First-principles data

Formula, Space group, Case, Method, Result
In2AlN2As, Imm2, "Sn-on-In substitution (SnIn), 1 in 10", r²SCAN, density of states within about 0.4 eV of the Fermi energy 0.101 states/eV per atom
Ba2CuAgAs2, Amm2, -, GGA-PBEsol, density of states within about 0.4 eV of the Fermi energy 0.116 states/eV per atom
Pt4S4Se3Te, Pm, "neutral S monovacancy (VS) (site 3 of 4), 24-atom cell", HSE06+D3(BJ), density of states within about 0.4 eV of the Fermi energy 0.195 states/eV per atom
Pd2InF8, C2/m, -, HSEsol, density of states within about 0.4 eV of the Fermi energy 0.103 states/eV per atom
Y2Ir3Ga, P63/mmc, "Si substituting for Ga, 1 in 6", GGA-PBEsol, density of states within about 0.4 eV of the Fermi energy 0.581 states/eV per atom
IrCu2Al4, Cmmm, -, vdW-DF2, density of states within about 0.4 eV of the Fermi energy 0.213 states/eV per atom
Hf7ZrSi2C4, Cm, -, HSE06, "density of states within about 0.4 eV of the Fermi energy 0.304 states/eV per atom; energy of mixing ΔE_mix (reference states: Zr4SiC2 and Hf4SiC2, both in space group Cmcm) 4.186 meV per atom"
LaScAl2, Fm-3m, "neutral Sc vacancy, 32-atom cell", r2SCAN+SOC, density of states within about 0.4 eV of the Fermi energy 0.484 states/eV per atom
Ba2PdCuAl6, R-3m, "La-on-Ba substitution (LaBa), 1 in 8", GGA-PBEsol, density of states within about 0.4 eV of the Fermi energy 0.349 states/eV per atom
ZrN, P-62m, -, GGA-PBEsol, density of states within about 0.4 eV of the Fermi energy 0.575 states/eV per atom
MoNi3, P6_3/mmc, "Co-on-Mo substitution (CoMo), 1 in 6", optPBE-vdW, density of states within about 0.4 eV of the Fermi energy 1.016 states/eV per atom; spin polarization near E_F -12.88 %; total spin moment per cell 2.744 μ_B; max. atomic spin moment m_s 1.710 μ_B
LaRhZn11, P-1, -, r²SCAN, density of states within about 0.4 eV of the Fermi energy 0.347 states/eV per atom
LaYGa2Al2, P-3m1, "neutral La vacancy, 24-atom cell", LDA, density of states within about 0.4 eV of the Fermi energy 0.595 states/eV per atom
Y3PtZn2, P-3m1, -, GGA-PBEsol, density of states within about 0.4 eV of the Fermi energy 0.618 states/eV per atom
LaFeAl11, P-1, "neutral H in an interstitial position (H(i)), 26-atom cell", OFR2, density of states within about 0.4 eV of the Fermi energy 0.441 states/eV per atom
SrCaRh2Ge2, P4mm, "Ta-on-Ca substitution (TaCa), 1 in 4", GGA-PBEsol, density of states within about 0.4 eV of the Fermi energy 0.547 states/eV per atom
MgPt6Bi, P4/mmm, "neutral Bi-on-Pt antisite defect (BiPt) (next to 4 Bi and 8 Pt), 32-atom cell", GGA-PBEsol, density of states within about 0.4 eV of the Fermi energy 0.596 states/eV per atom
YPdAl5, P4/mmm, "neutral Pd-on-Al antisite (12-fold site), 28-atom cell", mBEEF, density of states within about 0.4 eV of the Fermi energy 0.263 states/eV per atom
NpRh2Ge2, I4/mmm, -, r2SCAN+SOC, density of states within about 0.4 eV of the Fermi energy 0.735 states/eV per atom; max. atomic spin moment m_s 3.725 μ_B; magnitude of the largest atomic orbital magnetic moment 1.593 μ_B
Heusler MnCu2In, -, -, GGA-PBEsol, density of states within about 0.4 eV of the Fermi energy 0.376 states/eV per atom; spin polarization near E_F -17.82 %; max. atomic spin moment m_s 3.610 μ_B
ScAg3Al2, P6_3/mmc, -, LDA, density of states within about 0.4 eV of the Fermi energy 0.455 states/eV per atom
MoW3Pt4, Fmm2, -, BLYP, density of states within about 0.4 eV of the Fermi energy 0.640 states/eV per atom
Ru2PtAg, Cm, -, MS1, density of states within about 0.4 eV of the Fermi energy 0.837 states/eV per atom
Mg12FePd11In4, C2/m, -, r2SCAN+rVV10, density of states within about 0.4 eV of the Fermi energy 0.362 states/eV per atom; spin polarization near E_F -4.48 %; max. atomic spin moment m_s 2.842 μ_B
La4Pt3Pb, Pmm2, -, vdW-DF3-opt1, density of states within about 0.4 eV of the Fermi energy 0.699 states/eV per atom
HfTe2, P6_3mc, "Sc-on-Hf substitution (ScHf), 1 in 8", rVV10, density of states within about 0.4 eV of the Fermi energy 0.240 states/eV per atom
Ba2ScHfO6, Fm-3m, -, BLYP, density of states within about 0.4 eV of the Fermi energy 0.720 states/eV per atom
HfCoAl, P31m, "neutral Hf-on-Al antisite defect (HfAl), 27-atom cell", HSE06, density of states within about 0.4 eV of the Fermi energy 0.472 states/eV per atom
MgTa2Pd9, P4/mmm, -, r²SCAN, density of states within about 0.4 eV of the Fermi energy 0.445 states/eV per atom
Hf2Ta3Nb2C7, I4mm, "N-on-C substitution (NC) (site 6 of 7), 2.86% N", GGA-PBEsol, density of states within about 0.4 eV of the Fermi energy 0.303 states/eV per atom
CrPt5P, P4/mmm, "neutral Pt vacancy (11-fold site), 28-atom cell", N12, density of states within about 0.4 eV of the Fermi energy 0.731 states/eV per atom; spin polarization near E_F 65.74 %; total spin moment per cell 12.86 μ_B; max. atomic spin moment m_s 2.907 μ_B
anti-NiAs-type NbN, -, "As-on-N substitution (AsN), 1 in 18", r2SCAN+D3(BJ), density of states within about 0.4 eV of the Fermi energy 0.219 states/eV per atom